Calculated properties

| crystal | symmetry | system | method | result |
|---|---|---|---|---|
| tetragonal TaLaN$_2$Se | P4mm, No. 99 | temperature: 300 | Boltzmann equation in PET-MAD, on a structure that the potential relaxed and DFT didn't | off-diagonal fraction κ$_{OD}$/κ$_L$ at 300 K (phonon Boltzmann transport, MLFF) 3 %; 4-phonon scattering normalised by total scattering for heat-transporting modes at 300 K (phonon Boltzmann equation, MLFF) 8 %; phonon mean-free-path at a normalised accumulated thermal conductivity of 0.5 at 300 K (Peierls–Boltzmann equation, ML interatomic potential) 20.1 nm |
| K3HTe | Pm-3m | - | HSE06 | calculated bandgap 3.90 eV |
| tetragonal BeLuF$_5$ | P4/n, No. 85 | - | r2SCAN | net magnetization 0.00 Bohr magnetons per atom |
| cubic PbAgLu | F$\bar{4}$3m, No. 216 | - | linear response in PBEsol | electron-phonon interaction constant λ 0.10 |